{"formula": "MoS2", "case": "sheet", "xc": "PBE+SOC", "ionization potential [eV]": 5.86}
{"formula": "InGaSSe", "case": "two-dimensional (2D) nanosheet, +0.75% in-plane biaxial strain", "xc": "PBEsol", "mean distance to the nearest neighbour [Å]": 2.501, "height between the outermost atoms [Å]": 4.991, "shortest distance from Ga to its first shell of neighbours [Å]": 2.404, "longest distance from Ga to its first shell of neighbours [Å]": 2.608}
{"formula": "monoclinic Si", "sg": "C2/m, no. 12", "case": "under uniaxial strain of +3.6% in the [100] direction, other dimensions fixed", "xc": "PBEsol", "mean distance to the nearest neighbour [Å]": 2.356, "shortest distance from Si to its first shell of neighbours [Å]": 2.325, "longest distance from Si to its first shell of neighbours [Å]": 2.450}
{"formula": "monoclinic In5AlN4As2", "sg": "Cm, no. 8", "xc": "PBEsol", "volume [Å³ per atom]": 18.2}
{"formula": "orthorhombic In4GaSb5", "sg": "Imm2, no. 44", "xc": "PET-OMAD-S (machine-learned potential)", "bulk modulus [GPa]": 41}
{"formula": "MgCdCl4", "case": "sheet", "xc": "HSE06@PBE", "ionization potential [eV]": 8.90}
{"formula": "WTe2", "case": "two-dimensional (2D) nanosheet", "xc": "r2SCAN+SOC", "mean in-plane Young's modulus of the sheet [N/m]": 90.67}
{"formula": "monoclinic InGaAl2N4", "sg": "Cm, no. 8", "case": "uniaxially strained by +4.5% along [001]", "xc": "PBE", "volume [Å³ per atom]": 12.5}
{"formula": "InGe2SbSe5", "sg": "P3m1", "xc": "HSE06", "theoretical band gap [eV]": 0.87}
{"formula": "CuAlW2O8", "sg": "C2/c", "xc": "PET-OMat-S (machine-learned potential)", "lowest optical phonon at the zone centre (negative if imaginary) [cm⁻¹]": 83.69}
{"formula": "ZrSe2", "case": "two-dimensional (2D) nanosheet, in-plane uniaxial ε = +1.5%, ⊥ shortest lattice translation", "xc": "GFN1-xTB (tight binding)", "energy relative to the unstrained cell [meV/atom]": 1.339, "uniaxial stress, positive in tension [N/m]": 0.656}
{"formula": "MnCu3", "sg": "Pm-3m", "xc": "PBE", "remark": "not the ground state", "volume [Å³ per atom]": 12.8}